Computed values

- Sb2Sn4Te (R-3m, no. 166): r2SCAN, for the best-conducting or the mean polarisation (remark: above a zero of ε1 at 0.33 eV that is too damped to count) energy of the lowest plasmon for the best-conducting or the mean polarisation 14.55 eV
- nickel aluminum silicide (NiAlSi) (Cmce, no. 64): r2SCAN, for the best-conducting or the mean polarisation (remark: above a zero of ε1 at 1.80 eV that is too damped to count) energy of the lowest plasmon for the best-conducting or the mean polarisation 18.61 eV
- CaHfZrN3 (P-3m1): r2SCAN, for the best-conducting or the mean polarisation energy of the lowest plasmon for the best-conducting or the mean polarisation 1.91 eV
- K-Sn-Bi compound K3SnBi2 (Cmcm, no. 63), wavelength: 1064, thickness: 10: r2SCAN+rVV10, for the best-conducting or the mean polarisation energy of the lowest plasmon for the best-conducting or the mean polarisation 3.69 eV
- tetragonal tantalum metal (P42/mnm, no. 136): r2SCAN, for the best-conducting or the mean polarisation energy of the lowest plasmon for the best-conducting or the mean polarisation 21.83 eV
- Rb3AgAu3 (Cmcm): r2SCAN, for the best-conducting or the mean polarisation (remark: above a zero of ε1 at 3.26 eV that is too damped to count) energy of the lowest plasmon for the best-conducting or the mean polarisation 6.93 eV
- TiW6Re3 (P4/mmm), wavelength: 633, thickness: 10: PBEsol, for the best-conducting or the mean polarisation (remark: above a zero of ε1 at 0.47 eV that is too damped to count) energy of the lowest plasmon for the best-conducting or the mean polarisation 15.48 eV
- lead yttrium manganese telluride (PbY2Mn3Te14) (P4mm, no. 99), wavelength: 633, thickness: 10: r2SCAN+rVV10, for the best-conducting or the mean polarisation energy of the lowest plasmon for the best-conducting or the mean polarisation 2.16 eV
- FO2W (P3121, no. 152): r2SCAN, for the best-conducting or the mean polarisation energy of the lowest plasmon for the best-conducting or the mean polarisation 2.70 eV
- tungsten oxide (W5O14) (Cmmm, no. 65): r2SCAN, for the best-conducting or the mean polarisation energy of the lowest plasmon for the best-conducting or the mean polarisation 1.91 eV
- lithium scandium zirconium selenide (Li2ScZr4Se8) (C2/m, no. 12): r2SCAN, for the best-conducting or the mean polarisation (remark: above a zero of ε1 at 1.81 eV that is too damped to count) energy of the lowest plasmon for the best-conducting or the mean polarisation 18.71 eV
- 1T-tantalum diselenide (P-3m1, no. 164), wavelength: 633, thickness: 10: r2SCAN, for the best-conducting or the mean polarisation (remark: above a zero of ε1 at 2.55 eV that is too damped to count) energy of the lowest plasmon for the best-conducting or the mean polarisation 21.83 eV
- Pd-Cu-Be compound PdCu3Be4 (I4/mmm, no. 139): r2SCAN, for the best-conducting or the mean polarisation (remark: above a zero of ε1 at 3.60 eV that is too damped to count) energy of the lowest plasmon for the best-conducting or the mean polarisation 16.44 eV
- copper aluminum tin sulfide (Cu13Al2SnS16) (I-42m, no. 121): r2SCAN, for the best-conducting or the mean polarisation energy of the lowest plasmon for the best-conducting or the mean polarisation 1.96 eV
- Mg-Pd-Al compound MgPd4Al3 (I4/mmm, no. 139): r2SCAN, for the best-conducting or the mean polarisation (remark: above a zero of ε1 at 2.60 eV that is too damped to count) energy of the lowest plasmon for the best-conducting or the mean polarisation 16.80 eV
- magnesium zirconium nitride (Mg4ZrN3) (R-3m, no. 166): r2SCAN, for the best-conducting or the mean polarisation energy of the lowest plasmon for the best-conducting or the mean polarisation 2.17 eV
- B6Be12Si (Pmm2, no. 25): r2SCAN, for the best-conducting or the mean polarisation energy of the lowest plasmon for the best-conducting or the mean polarisation 2.13 eV
- half-Heusler AuMgSn (F-43m, no. 216): r2SCAN, for the best-conducting or the mean polarisation energy of the lowest plasmon for the best-conducting or the mean polarisation 2.13 eV
- CuZnSe2 (I-42d): r2SCAN, for the best-conducting or the mean polarisation energy of the lowest plasmon for the best-conducting or the mean polarisation 1.94 eV
- scandium hafnium nitride (ScHfN2) (R-3m, no. 166), wavelength: 633, thickness: 10: r2SCAN, for the best-conducting or the mean polarisation energy of the lowest plasmon for the best-conducting or the mean polarisation 2.51 eV
- magnesium copper phosphide (MgCu4P2) (P42/mnm, no. 136), wavelength: 633, thickness: 10: r2SCAN, for the best-conducting or the mean polarisation (remark: above a zero of ε1 at 0.93 eV that is too damped to count) energy of the lowest plasmon for the best-conducting or the mean polarisation 17.35 eV
- C2Cl2Zr3 (P63mc, no. 186): r2SCAN, for the best-conducting or the mean polarisation (remark: above a zero of ε1 at 1.78 eV that is too damped to count) energy of the lowest plasmon for the best-conducting or the mean polarisation 11.85 eV
- FO4Ti3 (Immm, no. 71): r2SCAN, for the best-conducting or the mean polarisation energy of the lowest plasmon for the best-conducting or the mean polarisation 2.79 eV
- AsCuHSr (P4/nmm, no. 129): r2SCAN+rVV10, for the best-conducting or the mean polarisation energy of the lowest plasmon for the best-conducting or the mean polarisation 1.62 eV